harmonic transition-state theory on RPBE//rev-vdW-DF2 gives the C2H2 + O → CHC + OH reaction with all species adsorbed on Ru(10-15) a log10 of the forward rate constant in s⁻¹ (200 °C, per site at unit coverages) of -3.8, a log10 of the forward rate constant in s⁻¹ (300 °C, per site at unit coverages) of -0.9, a log10 of the forward rate constant in s⁻¹ (400 °C, per site at unit coverages) of 1.2 and a log10 of the backward rate constant in s⁻¹ (300 °C, per site at unit coverages) of -3.0.
harmonic transition-state theory on RPBE//rev-vdW-DF2 gives CNH(ads) → NH(ads) + C(ads) on Mo(321) a log10 of the forward rate constant in s⁻¹ (200 °C) of 4.1, a log10 of the forward rate constant in s⁻¹ (300 °C) of 5.7, a log10 of the forward rate constant in s⁻¹ (400 °C) of 6.8 and a log10 of the backward rate constant in s⁻¹ (300 °C, per site at unit coverages) of -1.0.
harmonic transition-state theory on RPBE//rev-vdW-DF2 gives the reaction Rh(acac)3* + H* → Rh(acac)2* + Hacac* on Rh(111) (Hacac: acetylacetone (enol), acac: acetylacetonate) (remark: only an estimate, as no saddle converged) a log10 of the forward rate constant in s⁻¹ (200 °C, per site at unit coverages) of -2.7, a log10 of the forward rate constant in s⁻¹ (300 °C, per site at unit coverages) of 0.3, a log10 of the forward rate constant in s⁻¹ (400 °C, per site at unit coverages) of 2.3 and a log10 of the backward rate constant in s⁻¹ (300 °C, per site at unit coverages) of -0.5.
harmonic transition-state theory on optB88-vdW//rev-vdW-DF2 gives the reaction CH3C(O)O* → CH2C(O)O* + H* on Ir(211) (remark: the same calculation in rev-vdW-DF2 missed its lab check on barriers) a log10 of the forward rate constant in s⁻¹ (200 °C) of -2.7, a log10 of the forward rate constant in s⁻¹ (300 °C) of -0.2, a log10 of the forward rate constant in s⁻¹ (400 °C) of 1.6 and a log10 of the backward rate constant in s⁻¹ (300 °C, per site at unit coverages) of 3.2.
harmonic transition-state theory on optB88-vdW//rev-vdW-DF2 predicts that the reaction Rh(acac)3* → Rh(acac)2* + acac* on Si-terminated MnP-type RhSi(011) (axes b < a < c) (acac: acetylacetonate) (remark: the same calculation in rev-vdW-DF2 missed its lab check on barriers; the path may rise further; only an estimate, as no saddle converged) has a log10 of the forward rate constant in s⁻¹ (200 °C) of 9.6, a log10 of the forward rate constant in s⁻¹ (300 °C) of 10.4, a log10 of the forward rate constant in s⁻¹ (400 °C) of 10.9, a log10 of the backward rate constant in s⁻¹ (300 °C, per site at unit coverages) of -19.5 and a log10 of the reaction probability per collision from the gas (300 °C) of 0.0.